First-principles data

| Formula | Symmetry | System | Method | Remark | Result |
|---|---|---|---|---|---|
| zinc blende SiC | - | Fe substitutional on Si, 3C polytype, charge +1, spin 1/2, about D2d symmetry, nucleus: C with 1 Fe at 1.89 Å and 3 Si at 1.91 to 1.92 Å, 1.89 Å from the atom with the most spin, mean of 4 alike | r²SCAN on HSE06 geometries | the ground state is unsure; may be spin-contaminated | Voronoi spin population of the atom -0.054 electrons |
| zircon-type HfSiO₄ | - | Mn substitutional on Hf, charge +2, spin 5/2, about Cs symmetry, nucleus: Si with 4 O at 1.60 to 1.66 Å, 2.64 Å from the atom with the most spin | r²SCAN on HSE06 geometries | - | Voronoi spin population of the atom 0.004 electrons |
| HfZrO4 | Pc | Co on Hf's site, polar orthorhombic phase, Hf and Zr in alternate (001) planes, charge -1, spin 2, about C1 symmetry, nucleus: Co with 6 O at 1.86 to 2.22 Å, part of the defect and with the most spin | r²SCAN on HSE06 geometries | - | Voronoi spin population of the atom 3.065 electrons |
| Si | - | defect pair of a substitutional Sn atom and a substitutional Au atom, charge +1, spin 1, about C3v symmetry, nucleus: Sn with 3 Si at 2.54 Å and 1 Au at 2.70 Å, part of the defect, 2.7 Å from the atom with the most spin | r²SCAN on HSE06 geometries | the ground state is unsure | Voronoi spin population of the atom 0.014 electrons |
| monoclinic HfO2 | P21/c | Ta on Hf's site next to interstitial H, charge -1, spin 1/2, about C1 symmetry, nucleus: Hf with 7 O at 2.07 to 2.25 Å, 3.49 Å from the atom with the most spin | PBEsol on HSE06 geometries | - | Voronoi spin population of the atom 0.019 electrons |
| GaAs | - | defect pair of a S substitutional on As and a N substitutional on As, charge 0, spin 1/2, about Cs symmetry, nucleus: Ga with 1 N at 2.05 Å and 3 As at 2.48 to 2.51 Å, 3.38 Å from the atom with the most spin | r²SCAN on HSE06 geometries | this charge is never the stable one; probably depends on the cell's size | Voronoi spin population of the atom 0.038 electrons |
| hexagonal La₂O₃ | - | defect pair of the O self-interstitial and a Si substitutional on La, charge +2, spin 1/2, about Cs symmetry, nucleus: Si with 4 O at 1.65 to 1.68 Å, part of the defect, 2.96 Å from the atom with the most spin | HSE06 | - | Voronoi spin population of the atom -0.001 electrons; p-projected spin magnetization within the atom's PAW sphere -0.001 electrons |
| alpha-Al₂O₃ | - | defect pair of a F substitutional on O and a Ca substitutional on Al, charge +1, spin 1/2, about C1 symmetry, nucleus: Ca with 5 O at 2.07 to 2.30 Å and 1 F at 2.10 Å, part of the defect, 4.06 Å from the atom with the most spin | HSE06 | - | Voronoi spin population of the atom 0.014 electrons; s contribution to the site's PAW-sphere spin magnetisation 0.003 electrons; p-projected spin magnetization within the atom's PAW sphere 0.006 electrons; d-projected spin magnetization within the atom's PAW sphere 0.007 electrons |
| zinc blende Si₀.₅Ge₀.₅ | - | Mn interstitial defect, an ordered alloy, charge 0, spin 3/2, about C3v symmetry, nucleus: Si with 4 Ge at 2.38 to 2.40 Å, 4.64 Å from the atom with the most spin, mean of 3 alike | HSE06 | the ground state is unsure | Voronoi spin population of the atom -0.004 electrons; s contribution to the site's PAW-sphere spin magnetisation 0.001 electrons; p-projected spin magnetization within the atom's PAW sphere 0.003 electrons; d-projected spin magnetization within the atom's PAW sphere -0.001 electrons |
| rutile (TiO₂) | - | Mo substitutional on Ti, charge 0, spin 1, about C2h symmetry, nucleus: Ti with 6 O at 1.93 to 2.00 Å, 3.59 Å from the atom with the most spin, mean of 2 alike | PBEsol on HSE06 geometries | - | Voronoi spin population of the atom 0.027 electrons |
| monoclinic ZrO₂ | - | Co substitutional on Zr, charge 0, spin 5/2, about C1 symmetry, nucleus: Co with 6 O at 1.84 to 2.15 Å, part of the defect and with the most spin | DD-PBE0 on HSE06 geometries | - | Voronoi spin population of the atom 3.165 electrons |
| rutile SnO₂ | - | defect pair of a Zn substitutional on Sn and a Sb substitutional on Sn, charge 0, spin 1/2, about Cs symmetry, nucleus: Sn with 6 O at 1.99 to 2.16 Å, 2.16 Å from the atom with the most spin | DD-PBE0 on HSE06 geometries | - | Voronoi spin population of the atom -0.006 electrons |